Simulation summary

ScLuGeSiO7 [P1] / HSE06 hybrid DFT (remark: doubtful: it includes the strain energy of another functional's geometry) / ΔH_mix relative to Sc2GeSiO7 (Cm) and Lu2GeSiO7 (Cm) -0.443 meV/atom